PBE predicts that La2Au4AgIn (space group R-3m) has an E_form of -0.7 eV/atom.

PBEsol predicts that K2CoTiO4 (space group Pmm2, #25) (remark: doubtful) has a DOS near E_F (about ±0.2 eV) of 0.207 states/eV per atom, a spin polarization around the Fermi energy of -8.66 % and a largest on-site spin moment of 0.276 μ_B.

BLYP gives Co2Pt2PdNi (space group C2/m, #12) ((001) in-plane biaxial strain of -0.5%) a magnetic moment per atom of 0.9 Bohr magnetons per atom.

PBE+D3 gives MgZnAl4O8 (space group Cm, #8) ((001) in-plane biaxial strain of +0.75%) a conduction-band effective mass of 0.36 m_e.